Computed values

With N12, we obtain for a neutral Sn vacancy (site 2 of 2) in TiSnS4 (space group P3m1) (36-atom cell) (remark: doubtful: the moment doesn't fit the electron count, so bands are partly filled on this k-mesh) a total magnetization of the cell of 0.727 μB and a maximum local spin moment of 0.069 μB.
Calculations on Au₈CuIn₂ (space group Immm) with PBEsol yield an electronic DOS in a window of about ±0.4 eV centered on the Fermi energy of 0.323 states/eV per atom.
Calculations on a neutral vacancy on the Mg sublattice (V_{Mg}) (13-fold site) in Mg₂Ga (space group P31m) (supercell of 54 atoms) with PBEsol yield an electronic DOS in a window of about ±0.4 eV centered on the Fermi energy of 0.360 states/eV per atom.
Calculations on Hg2V2O7 (space group C2/m) with HSE06 yield a computed band gap E_g of 3.02 eV.
Calculations on a neutral vacancy on the O sublattice (V_{O}) (4-fold site) in calcium titanium oxide (CaTiO₃) (space group Imma) (40-atom supercell, elemental reference states) with r²SCAN yield an E_form of 5.98 eV.
Calculations on Ga substituting for Si in TbNi2Si2 (space group I4/mmm) (1 in 10) with PBEsol yield a lattice parameter a of 3.930 Å, a length of lattice vector c of 9.459 Å, an average nearest-neighbor distance at the 5-coordinate dopant site of 2.378 Å and a relative variation of the volume per atom of 1.030 %.
Calculations on ScZr₄N₄(001) (space group I4/m) (4.5 Å thick film) with HSE06 yield a workfunction of 2.40 eV.
With r²SCAN, we obtain for a neutral Ni-on-Fe antisite defect (Ni_{Fe}) in Fe₃NiSi₄ (space group R3) (supercell of 32 atoms) an electronic DOS in a window of about ±0.4 eV centered on the Fermi energy of 0.354 states/eV per atom, a spin polarization around the Fermi energy of -27.59 %, a total magnetization of the cell of 6.573 μB and a maximum local spin moment of 0.873 μB.
Calculations on a Cu substitutional on Ni (Cu_{Ni}) in Co₅NiS₈ (space group F4̄3m) (on 1 of 4 sublattice sites) with r²SCAN yield a lattice parameter a of 9.297 Å, an average nearest-neighbor distance at the 4-coordinate dopant site of 2.223 Å and a relative variation of the volume per atom of 0.442 %.
With WC, we obtain for YGaGe (space group P3m1) an electronic DOS in a window of about ±0.2 eV centered on the Fermi energy of 0.159 states/eV per atom and a mean Fermi velocity ⟨v_F⟩ of 5.443 10⁵ m/s.
Calculations on Y₄Ag₃Zn(110) (space group P4/mmm) (7.5 Å thick film) with r2SCAN+D3(BJ) (remark: doubtful) yield an electronic DOS in a window of about ±0.2 eV centered on the Fermi energy of 0.869 states/eV per atom.
With r²SCAN, we obtain for LiCdInTe₃ (space group P1) a K_0 of 29 GPa.
Calculations on a neutral native Na interstitial (Naᵢ) in Na₂YAgI₆ (space group R3) (supercell of 30 atoms) with HSE06 yield a computed maximum bandgap in the neighbourhood of the Fermi energy of 3.498 eV, a computed highest occupied to lowest unoccupied eigenvalue gap of 0.164 eV and a maximum local spin moment of 0.275 μB.
Calculations on a neutral vacancy on the Mn sublattice (V_{Mn}) in a sheet of MnAsS₄ (supercell of 36 atoms) with r²SCAN yield a workfunction of 6.14 eV.
Calculations on the (010) facet of iridium tetrafluoride (IrF₄) (space group Fdd2) (16.7 Å thick film) with HSE06 yield a computed band gap E_g of 0.82 eV.
Calculations on Mg₉InSn₂ (space group P4/mmm) with r²SCAN yield a lattice parameter a of 4.460 Å and a length of lattice vector c of 13.35 Å.
Calculations on Mg₆La₃Zn₃AsP₈ (space group P6̄2m) (middle pair) with MACE-MPA-0 (machine-learned potential) yield a pair binding energy (negative = bound) of 0.032 eV.
Calculations on a film with its surfaces parallel to the (101̄0) planes of MgPdGa (about 8 Å thick, orientation given in the ordered crystal's axes, with aluminum in place of the outermost gallium) with HISS yield an electronic DOS in a window of about ±0.2 eV centered on the Fermi energy of 0.315 states/eV per atom.
Calculations on a neutral Ca-on-Bi antisite in CaRuBi2O8 (space group P2/m) (24-atom cell) with r²SCAN yield an electronic DOS in a window of about ±0.4 eV centered on the Fermi energy of 0.315 states/eV per atom.
Calculations on a neutral Cu-on-Ga antisite defect (Cu_{Ga}) (4-fold site) in La₂Cu₄Ga₃Sn (space group P4̄m2) (30-atom supercell, elemental reference states) with PBEsol (remark: doubtful) yield an E_form of 0.80 eV.
Calculations on a 2D slab of ScGeSe₃ (space group Cmc2₁) (2L) with LDA (VWN) yield an electronic DOS in a window of about ±0.2 eV centered on the Fermi energy of 0.276 states/eV per atom.
With PBEsol, we obtain for MnFe₂CoNi₂(110) (space group P4mm) (6.9 Å thick film) a magnetic moment of 1.89 μB/atom.
Calculations on a Ge substitutional on Si (Ge_{Si}) in HfTa₂WSi₂ (space group Fmm2) (on 1 of 12 sublattice sites) with rMS-RPBEl (remark: doubtful: it includes the strain energy of another functional's geometry) yield a substitutional energy of 0.60 eV.
With PET-OMat-S (machine-learned potential), we obtain for W substituting for Co in Co3Si (space group P63/mmc) (1 in 18) a substitutional energy of 0.53 eV.